DFT results

amorphous InGaZnO4 with 6.9 OH per nm², reaction O-H* + SnCl4 → O-SnCl3* + HCl (first ligand exchange), 1.16 nm² cell
functional: r2SCAN+rVV10
remark: one patch of a glass that a learned potential made; other bonds change too
length of the newly formed Sn–O bond in the product: 2.08 Å

hydroxylated (110) face of rutile SnO₂ with 4.7 terminal OH and 4.7 bridging OH per nm², reaction O-Sn(NMe2)3* + O → O-SnO(NMe2)2* + NMe2 (ligand's substitution by a radical; following O-H* + Sn(NMe2)4 → O-Sn(NMe2)3* + HNMe2; the grafted Sn is bonded to one O and one OH of the surface), 1.29 nm² cell
functional: r2SCAN+rVV10
remark: sensitive to the slab's thickness; the starting surface has a lower form
Sn-O bond length of the newly formed bond in the product: 1.90 Å